r2SCAN meta-GGA run on N2 Ti1 V1 W2 in Imm2, #44 finished: electron-phonon coupling constant λ = 0.486, average distance an electron travels between collisions at 300 K = 4.493 nm
r2SCAN meta-GGA run on In1 Sb1 Sn1 in P3m1, #156, +0.75% uniaxial strain parallel to [0001] finished: calculated energy band gap = 0.00 eV
PET-OMAD-S+D3(BJ) (machine-learned potential) run on Ba2 Ge1 I6 in R-3m, #166 finished: elastic stiffness coefficient c44 = 8.57 GPa, Hill-averaged Poisson ratio = 0.316
WC run on Cd2 Ge1 P4 Si1 in I-4, #82 finished: cell volume per atom = 21.7 Å³/atom